DFT results

At the rev-vdW-DF2 level, a 2D sheet of ordered Hf0.75Ti0.25S2 (space group P2/m, No. 10) (1 layer) shows a calculated bandgap of 0.77 eV. At the LDA level, the (001) facet of rock-salt PbTe (6.4 Å film) shows a CBM depth below vacuum of 3.55 eV. Experiment gives PbTe (Fm-3m) an electron affinity of 4.6 eV. At the PBEsol level, Ga_Mn in MnSe (manganese selenide) (space group R-3m, No. 166) (1 in 14) (remark: doubtful) shows an energy of substitution of -0.08 eV. At the LDA level, AuPTeI (space group Pmc21) shows an electronic DOS in a window of about ±0.4 eV centered on the Fermi energy of 0.425 states/eV per atom. According to PBEsol, the (11-20) facet of Co2PBr (space group P-6m2, No. 187) (6.5 Å film) has an electronic DOS in a window of about ±0.2 eV centered on the Fermi energy of 0.971 states/eV per atom. According to r2SCAN+SOC, ordered Ta0.75Nb0.25S2 (space group P-3m1, No. 164) has an electronic DOS in a window of about ±0.4 eV centered on the Fermi energy of 0.467 states/eV per atom. At the PBEsol level, the (100) surface of Pb2SSe (space group P4/nmm) (6.4 Å film) shows a CBM depth below vacuum of 3.99 eV. According to non-SCC DFTB (tight binding), the (11-20) facet of SiC (space group R3m, No. 160) (6.2 Å film) has a surface energy of 2.47 J/m2. In experiments on SiC (hexagonal, P63mc), the mean surface energy is 3 J/m². According to MACE-MPA-0 (machine-learned potential), the Co-Al compound CoAl6 (space group C2/m, No. 12) has a ΔHf of -0.11 eV/atom. At the PBEsol level, ordered AlAs0.75P0.25 (space group P-43m, No. 215) shows a harmonic average of the effective mass of holes over crystal directions of 0.257 m_e, a VRH shear modulus G of 40.97 GPa, a VRH-averaged elastic modulus E of 104.2 GPa, a highest Γ-point phonon frequency of the simulation cell of 394.9 cm^-1, a ΔH_mix relative to AlP (F-43m) and AlAs (F-43m) of 5.049 meV atom⁻¹ and a Poisson's ratio νH in the Hill approximation of 0.271. At the r2SCAN level, β-Si3N4 (space group P63/m) shows a calculated bandgap of 4.99 eV. Experiment gives Si3N4 (amorphous) a band gap of 4.8 eV (photoelectron spectroscopy). At the optB88-vdW level, ordered Cd0.1Hg0.7Zn0.2Te (space group P1, No. 1) (remark: doubtful: it includes the strain energy of another functional's geometry) shows a ΔH_mix relative to Cd4ZnTe5 (Cm) and Hg4ZnTe5 (Cm) of 1.283 meV atom⁻¹. According to HSE06, BiScO2Se (space group Cmcm, No. 63) (remark: doubtful: it includes the strain energy of another functional's geometry) has a ΔH_mix relative to Bi2O2Se (I4/mmm) and Sc2O2Se (I4/mmm) of 40.78 meV atom⁻¹. According to WC, AlInS3 (aluminum indium sulfide) (space group R3c, No. 161) has a ΔHf of -0.89 eV/atom. According to HSEsol, a 2D sheet of ordered Sn0.5Ge0.5Se2 (space group C2/m, No. 12) (2 layers) has a CBM depth below vacuum of 5.61 eV. At the PBE+D3 level, a neutral Ge vacancy in Ge3N4 (space group I-43d) (28-atom cell, N-rich) (remark: doubtful: it includes the strain energy of another functional's geometry) shows an E_form of 6.72 eV.